Simulation summary

Within DFT-LDA, a neutral copper monovacancy (V_Cu) in CuCo2Y5 (#69) (32-atom host supercell, chemical potentials taken from the elemental phases) (remark: doubtful: it includes the strain energy of another functional's geometry) is found to have an energy of formation of 1.33 eV.